bare Co(0001), surface Co atom (bonded to 9 Co, and to Cl and Mo of the adsorbate; 0.1 Å above the adsorbate-free surface's top heavy atom) beside the adsorbed product of the step MoCl4* → MoCl3* + Cl* (earlier: MoCl5 dissociates at its bond to Cl), coverage 1.19 per nm² by r²SCAN+rVV10 (remark: the product may have lower forms) -> minimum Co–Co bond length 2.46 angstrom, longest Co–Co bond length 2.53 angstrom, substrate–adsorbate bond distance d(Co–Cl) 2.44 angstrom, substrate–adsorbate bond distance d(Co–Mo) 3.04 angstrom